Sr3CdF8 (space group I4/mmm) by DFT (r2SCAN) → electron effective mass m* 0.62 mₑ